compound & system & method & single-atom spring constant k$_{max}$ along the stiffest direction with all other atoms clamped [eV/Å²] & on-site IFC (intermediate axis, other atoms fixed) [eV/Å²] & lowest eigenvalue of the single-atom Hessian (all other atoms frozen) [eV/Å²] & ΔZPE (H − D, harmonic approximation) [meV] \\
\hline
baddeleyite-type hafnium dioxide & Ti–H complex (Ti$_\text{Hf}$–H$_\text{i}$), charge 0, C1 symmetry, atom: the defect's H, with 1 O and 1 Ti as neighbours & r²SCAN & 39.0 & 3.11 & 2.56 & 88 \\